DFT results

amorphous Ga2O3, O atom (bonded to 3 Ga; 3.17 Å from the defect) at an O vacancy (charge 0; the missing O was bonded to 2 Ga; nearest metals Ga at 1.4 Å, Ga at 1.6 Å, Ga at 2.7 Å, Ga at 3.6 Å and Ga at 3.6 Å) by HSE06 on r2SCAN geometries (remark: such values missed their lab check; a learned potential made the glass) => C_Q(¹⁷O) 4.83 MHz
amorphous Ga-Zn oxide (Ga:Zn = 2:1), O atom (bonded to 2 Ga and 1 Zn at 1.81 to 2.07 Å), defect-free, quenched sample 4 by LAK on r2SCAN geometries (remark: such values missed their lab check; a learned potential made the glass) => C_Q(¹⁷O) 4.96 MHz
amorphous mixed oxide of indium, gallium and zinc in the atomic proportions 3:1:1, O atom (bonded to 3 In and 1 Ga; 3.94 Å from the defect) at interstitial H (charge -1; as H on metal; nearest metals In at 1.8 Å, In at 2.0 Å, Ga at 3.2 Å, Zn at 3.3 Å and Ga at 3.5 Å) by LAK on r2SCAN geometries (remark: such values missed their lab check; a learned potential made the glass; usually not the lowest form at this charge) => C_Q(¹⁷O) -3.13 MHz
amorphous oxide of In and Zn in the atomic ratio 1:5, O atom (bonded to 1 In and 3 Zn; 3.56 Å from the defect) at an O vacancy holding one H (charge -1; as H on metal; the missing O was bonded to 1 In and 3 Zn; nearest metals Zn at 1.6 Å, Zn at 1.9 Å, In at 2.1 Å, Zn at 2.5 Å and Zn at 3.1 Å) by r²SCAN (remark: such values missed their lab check; a learned potential made the glass; it may ionize in a larger cell; metals trap two of the electrons, and in HSE06 such forms are almost never as stable as charge +1; the sign means little, as η is near 1) => C_Q(¹⁷O) -3.96 MHz, η (EFG) 0.91
amorphous mixed oxide of indium, gallium and zinc in the atomic proportions 2:3:1, O atom (bonded to 1 In, 2 Ga and 1 Zn at 1.87 to 2.32 Å), defect-free, quenched sample 3 by r2SCAN with semicore states (remark: such values missed their lab check; a learned potential made the glass) => C_Q(¹⁷O) 2.63 MHz
a-InGaZnO₄ obtained at a quenching rate of 3 K ps⁻¹, O atom (bonded to 1 In and 2 Ga; 3.24 Å from the defect) at an O vacancy holding one H (charge -1; as H on metal; the missing O was bonded to 2 In and 1 Zn; nearest metals In at 1.8 Å, In at 1.9 Å, Zn at 2.2 Å, Ga at 3.3 Å and Zn at 3.5 Å) by LAK on r2SCAN geometries (remark: such values missed their lab check; a learned potential made the glass; it may ionize in a larger cell; metals trap two of the electrons, and in HSE06 such forms are almost never as stable as charge +1) => C_Q(¹⁷O) 4.88 MHz
amorphous mixed oxide of indium, gallium and zinc in the atomic proportions 1:1:4, O atom (bonded to 4 Zn; 3.11 Å from the defect) at interstitial H (charge -1; as a hydroxyl; nearest metals Zn at 2.3 Å, Zn at 2.5 Å, Zn at 2.5 Å, Zn at 2.6 Å and Zn at 2.9 Å) by HSE06 on r2SCAN geometries (remark: such values missed their lab check; a learned potential made the glass; metals trap two of the electrons, and in HSE06 such forms are almost never as stable as charge +1; includes a lasting rearrangement of the glass) => C_Q(¹⁷O) -1.98 MHz
amorphous mixed oxide of indium, gallium and zinc in the atomic proportions 10:1:1, O atom (bonded to 2 In, 1 Ga and 1 Zn at 1.87 to 2.55 Å), defect-free, quenched sample 7 by LAK on r2SCAN geometries (remark: such values missed their lab check; a learned potential made the glass) => C_Q(¹⁷O) -1.46 MHz